rev-vdW-DF2 predicts that TiMoS2Te2 (space group P-6m2, No. 187) (lattice fixed to that of ZrMoS2Te2) has a N(E) within ~0.2 eV of E_F of 0.638 states/eV per atom, a spin polarisation near the Fermi level of 33.62 % and a largest on-site spin moment of 0.185 μB.

AM05 gives NbMo3Co3 (space group P-6m2, No. 187) (uniaxial strain ∥ [11-20]: -2.25%) a N(E) within ~0.2 eV of E_F of 0.987 states/eV per atom.

vdW-DF-cx predicts that CoNiAl2 (space group Pmma, No. 51) has a N(E) within ~0.2 eV of E_F of 0.559 states/eV per atom.

rMS-RPBEl gives VB2 (space group R-3m) a N(E) within ~0.2 eV of E_F of 0.194 states/eV per atom.

r2SCAN meta-GGA gives TiZnAl (space group P63/mmc, No. 194) a N(E) within ~0.2 eV of E_F of 0.357 states/eV per atom.

HSE06 hybrid DFT gives Mn2Co3Sn (space group P-3m1, No. 164) a N(E) within ~0.2 eV of E_F of 0.459 states/eV per atom, a spin polarisation near the Fermi level of -44.62 % and a largest on-site spin moment of 3.685 μB.

BEEF-vdW gives Co3IrGe4 (space group C2/m, No. 12) a N(E) within ~0.2 eV of E_F of 0.542 states/eV per atom.

HSE06 hybrid DFT gives UCo5Si3 (space group P4/mmm) a N(E) within ~0.2 eV of E_F of 0.454 states/eV per atom, a spin polarisation near the Fermi level of 2.45 % and a largest on-site spin moment of 1.689 μB.

r2SCAN meta-GGA predicts that Cu4CoAl5 (space group P4/mmm) (on the lattice of Ir4CoAl5) has a N(E) within ~0.2 eV of E_F of 0.211 states/eV per atom, a spin polarisation near the Fermi level of 6.80 % and a largest on-site spin moment of 0.935 μB.

r2SCAN meta-GGA gives Ni3CuAl6 (space group P3m1, No. 156) (sheared by +1.5% between the [1-100] and [0001] axes) a N(E) within ~0.2 eV of E_F of 0.223 states/eV per atom, an E(ε) − E(0) of 0.927 meV/atom and a τ of 1.444 GPa.

r2SCAN meta-GGA gives YFe (space group P63/mmc) a N(E) within ~0.2 eV of E_F of 1.076 states/eV per atom and a mean magnitude of the group velocity on the Fermi surface of 2.910 10⁵ m/s.

r2SCAN meta-GGA gives TiNi3SiGe (space group P-6m2) (at 2 GPa) a N(E) within ~0.2 eV of E_F of 0.656 states/eV per atom.

r2SCAN meta-GGA gives gamma-CuTi-type TiAg a N(E) within ~0.2 eV of E_F of 0.411 states/eV per atom.

N12-SX predicts that Y2AsSb (space group P3m1, No. 156) (pressurized to 1.5 GPa) has a N(E) within ~0.2 eV of E_F of 0.121 states/eV per atom.

r2SCAN meta-GGA predicts that W2CoNiSi2 (space group R-3m, No. 166) (lattice fixed to that of Ta2CoNiSi2) has a N(E) within ~0.2 eV of E_F of 0.974 states/eV per atom.

optB88-vdW predicts that ScCr2Ge2 (space group I4/mmm) has a N(E) within ~0.2 eV of E_F of 0.531 states/eV per atom and a largest on-site spin moment of 2.158 μB.

LAK predicts that Ti4AlPbC2 (space group P-6m2, No. 187) has a N(E) within ~0.2 eV of E_F of 0.337 states/eV per atom.

revTPSS predicts that BaRuPF (space group P4/nmm, No. 129) (+2% [100] uniaxial strain, lateral dimensions fixed) has a N(E) within ~0.2 eV of E_F of 0.312 states/eV per atom.

BLYP gives Nb (space group Fd-3m, No. 227) a N(E) within ~0.2 eV of E_F of 1.163 states/eV per atom, a polycrystalline shear modulus in the Voigt-Reuss-Hill approximation of 35.82 GPa, an isotropic Young's modulus in the Voigt–Reuss–Hill (VRH) scheme of 99.82 GPa, a C11 of 201.6 GPa, a C12 of 133.5 GPa and a C44 of 37.02 GPa. In experiments on Nb (bcc, Im-3m), the shear modulus is 36.7 GPa and the Young's modulus is 103.4 GPa.

DFT-LDA predicts that CaMnAsH (space group P4/nmm, No. 129) (pressurized to 10 GPa) has a N(E) within ~0.2 eV of E_F of 0.357 states/eV per atom, a spin polarisation near the Fermi level of -17.46 %, a largest on-site spin moment of 1.540 μB, a magnetocrystalline anisotropy energy (positive for an easy axis) of 0.072 meV/atom, a magnetocrystalline anisotropy energy density (positive for an easy axis) of 0.884 MJ/m³ and an orbital magnetic moment μ_L of the most magnetic species of 0.041 μB.

GGA-PBEsol predicts that a 2D sheet of FeCoPI (strained +1% along both in-plane axes) has a N(E) within ~0.2 eV of E_F of 0.637 states/eV per atom.

SCAN predicts that IrCoNi2Al4 (space group I4mm, No. 107) has a N(E) within ~0.2 eV of E_F of 0.517 states/eV per atom.

MN12-SX gives HfZrTaTe6 (space group P3m1, No. 156) a N(E) within ~0.2 eV of E_F of 0.252 states/eV per atom.

GGA-PBEsol gives Ni5Ag3 (space group Fmmm, No. 69) (uniaxial strain ∥ [100]: -3.6%) a N(E) within ~0.2 eV of E_F of 1.399 states/eV per atom, a spin polarisation near the Fermi level of -63.56 %, a largest on-site spin moment of 0.462 μB, an E(ε) − E(0) of 11.03 meV/atom and a uniaxial stress (+ tensile, − compressive) of -8.390 GPa.

GGA-PBEsol predicts that Ir2Co7Ni (space group P3m1, No. 156) (pressurized to 20 GPa) has a N(E) within ~0.2 eV of E_F of 1.112 states/eV per atom, a spin polarisation near the Fermi level of -5.56 % and a largest on-site spin moment of 1.604 μB.

r2SCAN meta-GGA gives Co3Ni5 (space group Pmm2) a N(E) within ~0.2 eV of E_F of 1.096 states/eV per atom, a spin polarisation near the Fermi level of -75.23 % and a largest on-site spin moment of 1.978 μB.

rSCAN gives Pb2Cd3SeTe4 (space group I4mm, No. 107) a N(E) within ~0.2 eV of E_F of 0.191 states/eV per atom.

DFT-LDA predicts that Rb2AgRuF6 (space group Fm-3m, No. 225) has a N(E) within ~0.2 eV of E_F of 0.831 states/eV per atom, a spin polarisation near the Fermi level of -99.69 % and a largest on-site spin moment of 0.836 μB.

SCAN predicts that Ba2YZrO6 (space group C2/m, No. 12) (+0.75% (010) biaxial strain) has a N(E) within ~0.2 eV of E_F of 1.014 states/eV per atom.

DFT-LDA gives MgZn2 (space group C2/c) (+1.5% biaxial strain in the (001) plane) a N(E) within ~0.2 eV of E_F of 0.271 states/eV per atom.

MS-PBEl gives LaNiCuSi2 (space group P4/nmm, No. 129) (+0.5% (001) biaxial strain) a N(E) within ~0.2 eV of E_F of 0.381 states/eV per atom.

GGA-PBEsol predicts that Ta8Ge (space group I4/mmm, No. 139) (lattice fixed to that of Ta8In) has a N(E) within ~0.2 eV of E_F of 1.012 states/eV per atom, a C11 of 132.2 GPa, a C12 of 230.7 GPa, a C13 of 151.0 GPa, a C33 of 232.3 GPa and a C44 of 69.52 GPa.